Calculated properties

We ran DFT (LDA) on FeIr6Pt (P4/mmm, No. 123) and found that its average DOS within approximately ±0.4 eV of the Fermi level is 1.184 states/eV per atom, its spin polarization near the Fermi level is 12.87 % and its max. atomic spin moment ms is 1.736 μB.
We ran DFT (r2SCAN) on a Zn_Cu center in La2AuCu2 (P4/mbm, No. 127) (sublattice concentration 1/12) and found that its average DOS within approximately ±0.4 eV of the Fermi level is 0.759 states/eV per atom.
We ran DFT-PBEsol on Pb2Si2GeC3 (Amm2, No. 38) and found that its average DOS within approximately ±0.4 eV of the Fermi level is 0.305 states/eV per atom.
When Y6Sb2As3Te (P-1, No. 2) is calculated with DFT (LDA), the average DOS within approximately ±0.4 eV of the Fermi level is 0.228 states/eV per atom.
When Ga substituting for B (5-fold site) in Sr3Rh8B6 (Fmmm) (1 in 12) is calculated with HISS, the average DOS within approximately ±0.4 eV of the Fermi level is 0.190 states/eV per atom.
We ran DFT-PBEsol on a V_Ba⁰ center in Ba2Ta5O9 (P4/mmm, No. 123) (32 atoms per supercell) and found that its average DOS within approximately ±0.4 eV of the Fermi level is 0.208 states/eV per atom.
When ordered Ta0.875Nb0.125 (I4/mmm, No. 139) is calculated with DFT (LDA), the average DOS within approximately ±0.4 eV of the Fermi level is 1.370 states/eV per atom.
We ran DFT (LDA) on Sc2IrNi3 (R-3m) and found that its average DOS within approximately ±0.4 eV of the Fermi level is 0.890 states/eV per atom.
When a V_In⁰ center in InCuGa2O4 (C2/m, No. 12) (32 atoms per supercell) is calculated with DFT (r2SCAN), the average DOS within approximately ±0.4 eV of the Fermi level is 0.095 states/eV per atom.
We ran WC on an Ag_Pd center (12-fold site) in La3Pd5Si (C2/m, No. 12) (sublattice concentration 1/20) and found that its average DOS within approximately ±0.4 eV of the Fermi level is 0.524 states/eV per atom.
When a K_Ba center in Ba2Pd3Ga4Sn (C222, No. 21) (sublattice concentration 1/6) is calculated with DFT-PBEsol, the average DOS within approximately ±0.4 eV of the Fermi level is 0.498 states/eV per atom.
When Li substituting for Pd (site 2 of 3) in Zr3Pd4 (R-3) (1 in 16) is calculated with AM05, the average DOS within approximately ±0.4 eV of the Fermi level is 0.799 states/eV per atom.